DFT results

r²SCAN run on Sm2CrNiSi4 (102) surface (Pmmn, orthorhombic) finished: work function = 3.22 eV
GGA-PBEsol run on Mg2NiRh5Si2 (P4/mbm), (110) surface finished: work function = 4.60 eV
r²SCAN run on Sn4Ge (Imma), (011) surface finished: work function = 4.68 eV
GGA-PBEsol run on TiFeAl (130) surface (Cmcm, orthorhombic) finished: work function = 4.39 eV
r²SCAN run on MoMn2C2 (011) surface (Cmcm, orthorhombic) finished: work function = 4.15 eV
r²SCAN+rVV10 run on ScHg2Sn (111) surface (P4/mmm, tetragonal) finished: work function = 4.29 eV
r²SCAN run on Ti2NbSn (212) surface (P42/mmc, tetragonal) finished: work function = 3.85 eV
r²SCAN+rVV10 run on NiAs-type CrSe (20-23) surface (P63/mmc, hexagonal) finished: work function = 4.17 eV
GGA-PBEsol run on Ti3BO (Pnma), (100) surface finished: work function = 3.75 eV
r²SCAN run on Pt3AlO2 (01-12) surface (P-3m1, trigonal) finished: work function = 5.29 eV
r²SCAN run on MnNi3Al4 (11-20) surface (R-3m, rhombohedral) finished: work function = 4.50 eV
r²SCAN run on Mn3FeB2 (010) surface (Fmm2, orthorhombic) finished: work function = 4.94 eV